{"formula": "(110) surface of NiF2", "case": "reaction Ni(hfac)2* → Ni vacancy + Ni(hfac)2(g) at a top Ni atom (originally bonded to 5 F), 1.20 nm² surface cell", "xc": "ωB97M-V//r2SCAN+rVV10", "remark": "not checked against measurements; a structure isn't fully relaxed; another spin state is close in energy; crowded by its periodic images", "desorption energy of the etching product [eV]": 4.51}
{"formula": "fluorinated (-111)-oriented slab of monoclinic HfO2 with 18.3 × 10¹⁴ fluorine atoms per cm²", "case": "reaction Hf(tfac)3* + F* → Hf vacancy + HfF(tfac)3(g) (tfac = trifluoroacetylacetonate) at a top Hf atom (originally bonded to 6 F; already out on the surface, 6.3 Å from its lattice site), rebuilt surface structure, A_cell = 1.31 nm²", "xc": "HSE06-D3(BJ)//r2SCAN+rVV10", "remark": "not checked against measurements; a state may be metastable; crowded by its periodic images; the surface has many rebuilt forms, and lower ones may exist; the surface is metastable, as it has a lower form", "desorption energy of the etching product [eV]": 3.18}